Calculated properties

rhombohedral Hf2LaNaO6 in R3, No. 146
functional: HSE06
calculated VBM–CBM gap: 5.8 eV

B1 calcium telluride, +4.5% equibiaxial strain in (110)
functional: PBE0
calculated direct band gap: 3.653 eV

TiAs2O6F2 in P-3m1, on the lattice of HfAs2O6F2
functional: DD-RSH-CAM
calculated direct band gap: 6.283 eV

tetragonal PbSnIn2 in I-4m2, No. 119, +2% uniaxial strain parallel to [010]
functional: r2SCAN
remark: doubtful
mean Fermi velocity ⟨vF⟩: 10.05 10⁵ m/s
E_strain: 0.814 meV atom⁻¹

ScCu2GaO4 in P-3m1, +1.5% biaxial strain in the (0001) plane
functional: r2SCAN
E_strain: 3.982 meV atom⁻¹
mean in-plane stress σ∥ (positive = tensile): 3.760 GPa

rhombohedral SrBaKRbCl6 in R3, No. 146
functional: DD-r²SCANH
calculated direct band gap: 8.838 eV

SnCl3 in C2/m
functional: PBEsol+D3
cell volume per atom: 29 A^3/atom

BaMnNiSbAs in C2221
functional: r2SCAN
K0: 48 GPa

SnNb2GaSb2 in P-4m2
functional: PET-OMat-S (machine-learned potential)
formation energy per atom: -0.2 eV per atom

LaInCN2O2 in P3m1
functional: HSE06
calculated VBM–CBM gap: 3.6 eV

tetragonal AsTe in I4/mmm, No. 139
functional: r2SCAN
formation energy per atom: 0.1 eV per atom

tetragonal NbSiAs in P4/nmm, No. 129, (110) plane strained biaxially by -3%, remaining dimensions unchanged
functional: HSE06
density of states within about 0.2 eV of the Fermi energy: 0.156 states/eV per atom
E_strain: 44.75 meV atom⁻¹
mean in-plane stress σ∥ (positive = tensile): -16.26 GPa

cubic InRu2Nb in Fm-3m, No. 225, keeping the HfRu2In lattice
functional: rev-vdW-DF2
density of states within about 0.2 eV of the Fermi energy: 0.129 states/eV per atom

orthorhombic AlInPAs in Pmm2, No. 25, -0.75% uniaxial strain parallel to [001]
functional: rMS-RPBEl
cell volume per atom: 25 A^3/atom

Sc2GaN3 in I4/mmm
functional: r2SCAN
remark: without LO-TO splitting
highest Γ-point phonon frequency: 673 1/cm

tetragonal InZn2AgO4 in I-42m, No. 121, -2% uniaxial strain parallel to [110]
functional: HSE06
calculated VBM–CBM gap: 1.2 eV